Calculations on the (110) facet of tetragonal Sc2AgGa (space group P4/mmm) (7.0 Å film) with PBEsol yield a density of states within about 0.2 eV of the Fermi level of 1.063 states/eV per atom.
With HSEsol, we obtain for a neutral vacancy on the calcium sublattice (VCa) in trigonal CaPtP (space group P-3m1) (54-atom cell) a density of states within about 0.4 eV of the Fermi level of 0.375 states/eV per atom.
Calculations on the (100) facet of tetragonal Pb2SeTe (space group I41/amd) (9.4 Å film) with PET-MAD-S 1.6 (machine-learned potential) yield a surface energy of 0.26 J/m2.
Calculations on CaCu3Ir4O12 (space group Im-3) with SG4 yield a density of states within about 0.4 eV of the Fermi level of 0.701 states/eV per atom.
With LDA, we obtain for a strontium-on-barium substitution (SrBa) in hexagonal BaZnGa (space group P63/mmc) (1 in 8) a density of states within about 0.4 eV of the Fermi level of 0.845 states/eV per atom.
With r²SCAN, we obtain for tetragonal MoPd6Al (space group P4/mmm) a lattice constant a of 3.888 Å and a lattice constant c of 7.792 Å.
Calculations on the (100) surface of CeTiGe (space group P4/nmm) (10.0 Å film) with PBEsol yield a density of states within about 0.2 eV of the Fermi level of 2.551 states/eV per atom, a spin polarisation near the Fermi level of 49.15 % and a largest spin moment on one atom of 0.902 μB.
With HSE06, we obtain for WMoSSe3 (space group Pmm2) a computed widest gap near the Fermi level of 1.533 eV and a computed gap between filled and empty levels of 1.533 eV.